ωB97M-V//ωB97X-D3(BJ) gives the gas-phase ion-pair formation e⁻ + LaCl3(py) → LaCl2(py)⁺ (rearranged) + Cl⁻ + e⁻ (py: pyridine) (remark: not checked against measurements) a thermochemical threshold at 0 K of 6.85 eV. optB88-vdW//rev-vdW-DF2 predicts that the reaction CoCp(CO)2* → Co(cyclo[CCHCHCHCH])(CO)2* + H* on Si-terminated CoSi2(111) precovered with 3.4 (Cp) per nm² (1.49 nm² cell) (remark: the same calculation in rev-vdW-DF2 missed its lab check on clean surfaces' barriers; the barrier may be far too high, as the path may not begin at the reactant's lowest pose; the surface itself rearranges; the layer rearranges into a higher form than its reference, and a lower one may exist; the search may have missed a lower arrangement of the layer; it binds differently on the clean surface) has a change in transition-state energy from the clean surface, with both energies relative to the gas of 1.55 eV. DFT (LDA) gives polar orthorhombic (Pca21) HfO2 with Y on 12.5% of the cation sites and compensating vacancies on 3.12% of the O sites ((001) film at 0% biaxial strain, one quasi-random Hf28Y4O62 cell, uniform polarization reversal with the polar and spacer layers swapping roles) (remark: the same calculation in r2SCAN+rVV10 missed its lab check; real films switch at far lower fields) an intrinsic coercive field from the maximum slope of the switching path, forward of 8.4 MV/cm and an intrinsic coercive field from the maximum slope of the switching path, backward of 1.7 MV/cm. r2SCAN+rVV10//rev-vdW-DF2 gives CH2OH/Ru(0001) precovered with hfac at a density of 1.3 nm⁻² (1.59 nm² cell, hfac: hexafluoroacetylacetonate) (remark: the same calculation in rev-vdW-DF2 missed its lab check on clean surfaces; the clean surface's cell may differ in width) an adsorption energy relative to that on the clean surface (positive = destabilized) of -0.34 eV.